Calculated properties

formula	symmetry	method	result
Ag5Au2Al	#55	r²SCAN	plasma energy 6.78 eV; root-mean-square Fermi velocity 11.2 ×10⁵ m/s; product of resistivity and mean free path 12.5 ×10⁻¹⁶ Ω m²; minimum plasma energy ħω_p 6.29 eV; maximum plasma energy ħω_p 7.35 eV; ρ × λ (best axis) 10.7 ×10⁻¹⁶ Ω m²
TiCrRhGa	F-43m	r²SCAN	plasma energy 2.86 eV; root-mean-square Fermi velocity 2.43 ×10⁵ m/s; product of resistivity and mean free path 15.6 ×10⁻¹⁶ Ω m²; current spin polarization 63 %
Y4Rh5In	#123	r²SCAN	plasma energy 3.43 eV; root-mean-square Fermi velocity 4.74 ×10⁵ m/s; product of resistivity and mean free path 22.2 ×10⁻¹⁶ Ω m²; minimum plasma energy ħω_p 3.38 eV; maximum plasma energy ħω_p 3.53 eV; ρ × λ (best axis) 21.1 ×10⁻¹⁶ Ω m²
Mg3Cu	Pnma	r²SCAN	plasma energy 5.30 eV; root-mean-square Fermi velocity 7.61 ×10⁵ m/s; product of resistivity and mean free path 14.3 ×10⁻¹⁶ Ω m²; minimum plasma energy ħω_p 4.58 eV; maximum plasma energy ħω_p 5.92 eV; ρ × λ (best axis) 12.2 ×10⁻¹⁶ Ω m²
Mg2Al5	#15	r²SCAN	plasma energy 8.10 eV; root-mean-square Fermi velocity 10.9 ×10⁵ m/s; product of resistivity and mean free path 8.78 ×10⁻¹⁶ Ω m²; minimum plasma energy ħω_p 7.51 eV; maximum plasma energy ħω_p 8.52 eV; ρ × λ (best axis) 7.95 ×10⁻¹⁶ Ω m²
distrontium rhodate	#139	r²SCAN	plasma energy 2.76 eV; root-mean-square Fermi velocity 3.71 ×10⁵ m/s; product of resistivity and mean free path 24.8 ×10⁻¹⁶ Ω m²; minimum plasma energy ħω_p 0.17 eV; maximum plasma energy ħω_p 3.38 eV; ρ × λ (best axis) 16.6 ×10⁻¹⁶ Ω m²
BaSrAl2Ge2	P-3m1	r²SCAN	plasma energy 3.52 eV; root-mean-square Fermi velocity 5.47 ×10⁵ m/s; product of resistivity and mean free path 22.1 ×10⁻¹⁶ Ω m²; minimum plasma energy ħω_p 2.69 eV; maximum plasma energy ħω_p 3.87 eV; ρ × λ (best axis) 18.4 ×10⁻¹⁶ Ω m²
Cu3Al	Pmmm	r²SCAN	plasma energy 8.55 eV; root-mean-square Fermi velocity 11.2 ×10⁵ m/s; product of resistivity and mean free path 7.70 ×10⁻¹⁶ Ω m²; minimum plasma energy ħω_p 8.35 eV; maximum plasma energy ħω_p 8.92 eV; ρ × λ (best axis) 7.26 ×10⁻¹⁶ Ω m²
Mg3Cu4Zn2	#12	r²SCAN	plasma energy 6.73 eV; root-mean-square Fermi velocity 8.27 ×10⁵ m/s; product of resistivity and mean free path 9.82 ×10⁻¹⁶ Ω m²; minimum plasma energy ħω_p 6.31 eV; maximum plasma energy ħω_p 7.34 eV; ρ × λ (best axis) 8.46 ×10⁻¹⁶ Ω m²
Mn2Pd8Si	#71	r²SCAN	plasma energy 3.41 eV; root-mean-square Fermi velocity 4.77 ×10⁵ m/s; product of resistivity and mean free path 21.7 ×10⁻¹⁶ Ω m²; minimum plasma energy ħω_p 2.72 eV; maximum plasma energy ħω_p 3.95 eV; ρ × λ (best axis) 17.8 ×10⁻¹⁶ Ω m²
La8Sn5S	I-4	r²SCAN	plasma energy 1.41 eV; root-mean-square Fermi velocity 2.03 ×10⁵ m/s; product of resistivity and mean free path 53.5 ×10⁻¹⁶ Ω m²; minimum plasma energy ħω_p 1.19 eV; maximum plasma energy ħω_p 1.51 eV; ρ × λ (best axis) 47.7 ×10⁻¹⁶ Ω m²
GaHf4Se8	#166	r²SCAN+rVV10	plasma energy 2.29 eV; root-mean-square Fermi velocity 4.04 ×10⁵ m/s; product of resistivity and mean free path 39.3 ×10⁻¹⁶ Ω m²; minimum plasma energy ħω_p 0.63 eV; maximum plasma energy ħω_p 2.77 eV; ρ × λ (best axis) 26.9 ×10⁻¹⁶ Ω m²
CuMnTe4	#10	r²SCAN+rVV10	plasma energy 3.50 eV; root-mean-square Fermi velocity 5.12 ×10⁵ m/s; product of resistivity and mean free path 22.8 ×10⁻¹⁶ Ω m²; minimum plasma energy ħω_p 3.11 eV; maximum plasma energy ħω_p 3.71 eV; ρ × λ (best axis) 20.4 ×10⁻¹⁶ Ω m²
Mg4PdGa2	#65	r²SCAN	plasma energy 5.84 eV; root-mean-square Fermi velocity 9.76 ×10⁵ m/s; product of resistivity and mean free path 14.8 ×10⁻¹⁶ Ω m²; minimum plasma energy ħω_p 4.85 eV; maximum plasma energy ħω_p 7.14 eV; ρ × λ (best axis) 10.7 ×10⁻¹⁶ Ω m²
Zr4GaC2S	#187	r²SCAN	plasma energy 3.17 eV; root-mean-square Fermi velocity 5.19 ×10⁵ m/s; product of resistivity and mean free path 26.0 ×10⁻¹⁶ Ω m²; minimum plasma energy ħω_p 2.07 eV; maximum plasma energy ħω_p 3.60 eV; ρ × λ (best axis) 20.6 ×10⁻¹⁶ Ω m²
Cr3O(PO4)3	#11	r²SCAN+U	plasma energy 0.93 eV; root-mean-square Fermi velocity 1.32 ×10⁵ m/s; product of resistivity and mean free path 78.4 ×10⁻¹⁶ Ω m²; minimum plasma energy ħω_p 0.16 eV; maximum plasma energy ħω_p 1.42 eV; ρ × λ (best axis) 34.6 ×10⁻¹⁶ Ω m²
Ta2AuC	P63/mmc	r²SCAN	plasma energy 5.51 eV; root-mean-square Fermi velocity 6.03 ×10⁵ m/s; product of resistivity and mean free path 10.3 ×10⁻¹⁶ Ω m²; minimum plasma energy ħω_p 5.25 eV; maximum plasma energy ħω_p 5.64 eV; ρ × λ (best axis) 9.44 ×10⁻¹⁶ Ω m²
RbAg2IrCl8	#2	r²SCAN+rVV10	plasma energy 1.13 eV; root-mean-square Fermi velocity 1.73 ×10⁵ m/s; product of resistivity and mean free path 69.8 ×10⁻¹⁶ Ω m²; minimum plasma energy ħω_p 0.62 eV; maximum plasma energy ħω_p 1.50 eV; ρ × λ (best axis) 40.2 ×10⁻¹⁶ Ω m²
PtTeS	P3m1	r²SCAN+rVV10	plasma energy 2.50 eV; root-mean-square Fermi velocity 4.62 ×10⁵ m/s; product of resistivity and mean free path 39.6 ×10⁻¹⁶ Ω m²; minimum plasma energy ħω_p 2.39 eV; maximum plasma energy ħω_p 2.55 eV; ρ × λ (best axis) 39.4 ×10⁻¹⁶ Ω m²
Sc2WSi2	#127	r²SCAN	plasma energy 3.09 eV; root-mean-square Fermi velocity 3.59 ×10⁵ m/s; product of resistivity and mean free path 19.6 ×10⁻¹⁶ Ω m²; minimum plasma energy ħω_p 3.04 eV; maximum plasma energy ħω_p 3.11 eV; ρ × λ (best axis) 19.5 ×10⁻¹⁶ Ω m²
EuPt4In	#216	r²SCAN	plasma energy 3.49 eV; root-mean-square Fermi velocity 4.04 ×10⁵ m/s; product of resistivity and mean free path 17.7 ×10⁻¹⁶ Ω m²; current spin polarization -3 %
YScAsSe	#160	r²SCAN	plasma energy 3.10 eV; root-mean-square Fermi velocity 3.76 ×10⁵ m/s; product of resistivity and mean free path 20.5 ×10⁻¹⁶ Ω m²; minimum plasma energy ħω_p 1.52 eV; maximum plasma energy ħω_p 3.65 eV; ρ × λ (best axis) 15.3 ×10⁻¹⁶ Ω m²
Ca2Au3In4	#62	r²SCAN	plasma energy 3.37 eV; root-mean-square Fermi velocity 4.95 ×10⁵ m/s; product of resistivity and mean free path 23.5 ×10⁻¹⁶ Ω m²; minimum plasma energy ħω_p 2.90 eV; maximum plasma energy ħω_p 4.06 eV; ρ × λ (best axis) 16.8 ×10⁻¹⁶ Ω m²
BaPd2In2Ga	#123	r²SCAN	plasma energy 4.15 eV; root-mean-square Fermi velocity 6.68 ×10⁵ m/s; product of resistivity and mean free path 20.7 ×10⁻¹⁶ Ω m²; minimum plasma energy ħω_p 2.67 eV; maximum plasma energy ħω_p 4.72 eV; ρ × λ (best axis) 15.9 ×10⁻¹⁶ Ω m²
Mg2PtGa	#194	r²SCAN	plasma energy 5.50 eV; root-mean-square Fermi velocity 8.63 ×10⁵ m/s; product of resistivity and mean free path 15.2 ×10⁻¹⁶ Ω m²; minimum plasma energy ħω_p 2.87 eV; maximum plasma energy ħω_p 6.43 eV; ρ × λ (best axis) 11.9 ×10⁻¹⁶ Ω m²
Fe2Pd9In	#123	r²SCAN	plasma energy 4.30 eV; root-mean-square Fermi velocity 4.50 ×10⁵ m/s; product of resistivity and mean free path 15.4 ×10⁻¹⁶ Ω m²; minimum plasma energy ħω_p 4.06 eV; maximum plasma energy ħω_p 4.41 eV; ρ × λ (best axis) 14.2 ×10⁻¹⁶ Ω m²
Ba3Pt4Al4	#63	r²SCAN	plasma energy 2.59 eV; root-mean-square Fermi velocity 3.63 ×10⁵ m/s; product of resistivity and mean free path 28.8 ×10⁻¹⁶ Ω m²; minimum plasma energy ħω_p 2.25 eV; maximum plasma energy ħω_p 2.83 eV; ρ × λ (best axis) 25.1 ×10⁻¹⁶ Ω m²
Mg15Sn	#187	r²SCAN	plasma energy 5.36 eV; root-mean-square Fermi velocity 8.03 ×10⁵ m/s; product of resistivity and mean free path 14.5 ×10⁻¹⁶ Ω m²; minimum plasma energy ħω_p 5.30 eV; maximum plasma energy ħω_p 5.38 eV; ρ × λ (best axis) 14.3 ×10⁻¹⁶ Ω m²
ZrNiRuIn	#216	r²SCAN	plasma energy 3.66 eV; root-mean-square Fermi velocity 3.67 ×10⁵ m/s; product of resistivity and mean free path 15.0 ×10⁻¹⁶ Ω m²; current spin polarization 52 %
Sr2In3Sn3	Pmmm	r²SCAN	plasma energy 6.27 eV; root-mean-square Fermi velocity 9.38 ×10⁵ m/s; product of resistivity and mean free path 12.7 ×10⁻¹⁶ Ω m²; minimum plasma energy ħω_p 5.89 eV; maximum plasma energy ħω_p 6.59 eV; ρ × λ (best axis) 11.5 ×10⁻¹⁶ Ω m²
Zr2Ti4C3S3	#15	r²SCAN	plasma energy 2.50 eV; root-mean-square Fermi velocity 3.74 ×10⁵ m/s; product of resistivity and mean free path 32.1 ×10⁻¹⁶ Ω m²; minimum plasma energy ħω_p 1.83 eV; maximum plasma energy ħω_p 2.79 eV; ρ × λ (best axis) 26.3 ×10⁻¹⁶ Ω m²
BaSn	I41/amd	r²SCAN	plasma energy 2.22 eV; root-mean-square Fermi velocity 5.90 ×10⁵ m/s; product of resistivity and mean free path 60.6 ×10⁻¹⁶ Ω m²; minimum plasma energy ħω_p 0.65 eV; maximum plasma energy ħω_p 2.68 eV; ρ × λ (best axis) 41.9 ×10⁻¹⁶ Ω m²